Computed values

| Formula | System | Method | Remark | ΔEC on doping, lowest sublevel of the split edge [eV] | Bloch spectral weight of the lowest-lying level of the split CB edge [%] | Shift with doping of the next-to-lowest level of the split conduction band minimum (CBM) [eV] | Spectral weight of the first excited sublevel of the split conduction band minimum (CBM) [%] |
|---|---|---|---|---|---|---|---|
| 2H-MoS₂ (P63/mmc) containing 2.3×10²¹ cm⁻³ substitutional Ta_Mo defects (12.5% of Mo sites) | layered bulk, neutral dopants in a periodic supercell, undoped r2SCAN+rVV10 lattice parameters, without SOC | HSE06 on r2SCAN+rVV10 geometries | not checked against measurements | 0.073 | 70 | 0.190 | 20 |
| carbon-doped SiGe (F-43m) with a dopant concentration of 8.7×10²⁰ atoms/cm³ (3.7% of the silicon replaced) | ordered alloy, neutral dopants in a periodic supercell, undoped r2SCAN lattice parameters, without SOC | HSE06 on r2SCAN geometries | not checked against measurements | -0.006 | 85 | 0.092 | 13 |